First-principles data

Task: estimate the DFT-r2SCAN result for Lu₂Ni₅Zn₁₂ (#166).
Answer: formation energy -0.29 eV per atom

Task: estimate the r2SCAN+U result for Fe9Si3O16 (Pm).
Answer: density 4.90 g/cm³ and energy above competing phases 24 meV/atom

Q: What does DFT-r2SCAN give for Cd₅PrPt₃ (#38)?
A: The volume is 20.9 Å³ per atom.

Q: What does DFT-PBE give for Ga₅Mg₂ (#139)?
A: The density is 4.86 g/cm³, the energy above competing phases is -15 meV/atom, the cohesive energy is 2.42 eV/atom and the states at Fermi level is 0.27 per eV per atom.

Q: What does DFT-r2SCAN give for FeIrOs (#38)?
A: The net magnetic moment is 0.00 μB per atom.

Q: What does DFT-r2SCAN give for MnMo₂O₄ (#3)?
A: The calculated least direct gap is 0.96 eV.

Q: What does DFT-r2SCAN give for RbPt3AuSn4 (Cm)?
A: The net magnetic moment is 0.00 μB per atom.

Task: estimate the DFT-PBE result for CsAcCl4 (I41/amd) (no spin).
Answer: formation energy -2.35 eV per atom

Task: estimate the r2SCAN+D4 result for C₂H₄O₃Se (#2).
Answer: net magnetic moment 0.00 μB per atom

Q: What does r2SCAN+U give for Al₃Co₃Cr₂O₁₂ (#146)?
A: The largest atomic moment is 2.36 μB, the magnetisation is 0.40 T and the lead of parallel spins over the best other order is 1 meV per magnetic atom.

Q: What does r2SCAN+rVV10 give for CoFePt₂ (#123)?
A: The density is 15.55 g/cm³, the energy above competing phases is 53 meV/atom, the cohesive energy is 5.77 eV/atom and the states at Fermi level is 0.63 per eV per atom.

Task: estimate the r2SCAN+rVV10 result for Br₆Na₂Ti (#146).
Answer: formation energy -1.50 eV per atom

Q: What does DFT-r2SCAN give for MnBe5 (P-3m1)?
A: The density is 3.21 g/cm³, the cohesive energy is 3.78 eV/atom and the states at Fermi level is 0.26 per eV per atom.

Q: What does DFT-HSE06 give for KInSn2 (P212121)?
A: The calculated least direct gap is 0.81 eV.

Task: estimate the r2SCAN+rVV10 result for BiHf₂S (#164).
Answer: net magnetic moment 0.00 μB per atom

Task: estimate the the learned potential PET-MAD, at its own relaxed structure and not DFT's result for F₄KOPa (#12).
Answer: volume in a learned potential, at its own relaxed structure 17.37 Å³ per atom, formation energy in a learned potential, at its own relaxed structures -3.844 eV per atom and energy above rivals in a learned potential, at its own relaxed structures 10 meV per atom

Task: estimate the r2SCAN+rVV10 result for AuBr₄CoSe₂ (#9).
Answer: net magnetic moment 0.00 μB per atom

Q: What does DFT-PBE give for Ca5Ni2B4N6 (P4mm) (no spin)?
A: The density is 3.18 g/cm³, the cohesive energy is 5.38 eV/atom and the states at Fermi level is 0.06 per eV per atom.

Task: estimate the PBEsol+DMFT at 600 K result for BrFeLa (#164) (double counting: following, kelvin: 600).
Answer: magnetic ions' share of the states at the poorer edge of the gap by DMFT, taken as 0 if there is no gap or a wide band sets it 0.0 %

Task: estimate the DFT-PBE result for Al₂I₇Na (#43).
Answer: net magnetic moment 0.00 μB per atom

Task: estimate the r2SCAN+U result for F₆Fe₂He (#225).
Answer: density 3.32 g/cm³ and energy above competing phases 12 meV/atom

Q: What does DFT-HSE06 give for HfO₃Zn (#161)?
A: The calculated least direct gap is 5.34 eV, the density is 8.36 g/cm³ and the energy above competing phases is 73 meV/atom.

Task: estimate the DFT-r2SCAN result for Li₄Pt₂SiSn (#115).
Answer: volume 14.1 Å³ per atom

Task: estimate the DFT-PBE result for O₅PSb (#15).
Answer: net magnetic moment 0.00 μB per atom